First-principles data

Calculations on a Cl atom (bonded to W, and to Ir of the surface; Cl-W 2.78 Å, Cl-surface Ir 2.38 Å) of intact adsorbed WOCl4 on bare Ir(111) (coverage 0.98 per nm²) with r2SCAN ΔSCF on r2SCAN+rVV10 geometries (remark: not checked against measurements; partly dissociated, with a bond stretched by over 18%; at best metastable, as a reacted form is lower) yield a core-level Cl 2p3/2 binding-energy shift (relative to Cl bonded to W in gaseous WOCl4, after adding the adsorbate-free surface's work function) of -2.76 eV, an initial-state part of the Cl 2p3/2 shift (relative to Cl bonded to W in gaseous WOCl4, after adding the adsorbate-free surface's work function) of -0.13 eV and a final-state (screening) part of the Cl 2p3/2 shift (relative to Cl bonded to W in gaseous WOCl4, after adding the adsorbate-free surface's work function) of -2.63 eV.
With LAK on r2SCAN geometries, we obtain for an O atom (neighbours Ga at 1.85 Å (which has 5 O), Zn at 2.15 Å (4 O), In at 2.23 Å (6 O), In at 2.25 Å (5 O); 2.44 Å from the defect) at an O vacancy (charge +2; the missing O was bonded to 2 In and 1 Ga; nearest metals Ga at 2.3 Å, In at 2.5 Å, Zn at 2.6 Å, In at 2.9 Å and Zn at 3.2 Å) in a-InGaZnO<sub>4</sub> (cooling rate 3 K/ps) (remark: such values missed their lab check; a learned potential made the glass; includes a lasting rearrangement of the glass) a quadrupole coupling C_Q of ¹⁷O of 3.53 MHz and a field-gradient asymmetry η of 0.56.
Calculations on Si–O scission in Si(OH)<sub>2</sub>F-OH by H<sub>2</sub>F<sub>3</sub>⁻(aq) (3 additional explicit water molecules, 1 M etchant, associative mechanism) with ωB97M-V/C-PCM//B3LYP-D4 (remark: this method missed its lab check) yield a Gibbs energy of the product complex relative to the separated reactants (25 °C) of -18.6 kJ/mol.
With ωB97M-V/C-PCM//B3LYP-D4, we obtain for the aqueous cleavage of the Si-O bond of Si(CH3)2-O in the ring Si(CH3)2O(SiH2O)2 (a cluster model of a low-k organosilicate) by HF with H3O⁺ (direct mechanism with no adduct intermediate, 3 additional explicit waters, preformed etchant complex at 1 mol/L) (remark: this method missed its lab check; the change with temperature is unreliable) a log10 of the Eyring rate per bond in s⁻¹ (80 °C, 1 mol/L of preassociated etchant) of -3.0.
Calculations on the silicon-carbon pair (Si<sub>Al</sub>–C<sub>Al</sub>) in corundum (Al<sub>2</sub>O<sub>3</sub>) (charge +1, spin 1/2, about C3 symmetry, nucleus: Al with 6 O at 1.80 to 2.14 Å, 3.12 Å from the atom with the most spin, mean of 3 alike) with r2SCAN on HSE06 geometries yield a quadrupole coupling eQVzz/h of ²⁷Al of 6.31 MHz and a net spin on the atom (in its Voronoi cell) of 0.007 electrons.
Calculations on the nitrogen-lanthanum pair (N<sub>O</sub>–La<sub>Zr</sub>) in zircon (O<sub>4</sub>SiZr) (charge +1, spin 1/2, about C1 symmetry, nucleus: Zr with 8 O at 2.08 to 2.33 Å, 4.25 Å from the atom with the most spin) with r2SCAN on HSE06 geometries (remark: a lower, rearranged state exists; the isotropic part lacks core polarization; in a test radical the isotropic part was over 25% off the all-electron value) yield an axial ⁹¹Zr hyperfine coupling b (A∥ = a + 2b) of -2.64 MHz.
Calculations on the gas-phase dissociation SbCl2(OiPr) → SbCl2 + OiPr with r2SCAN-D4//ωB97X-D3(BJ) (remark: not checked against measurements) yield a bond dissociation energy at 0 K of 3.03 eV.
With DD-RSH-CAM, we obtain for indium at the aluminum position (In<sub>Al</sub>) in rhombohedral perovskite AlLaO<sub>3</sub> (remark: this charge state isn't settled) a distance from the In atom to its nearest neighbour, O (charge +2) of 1.97 Å and a displacement of the In atom from the lattice site (charge +2) of 0.23 Å.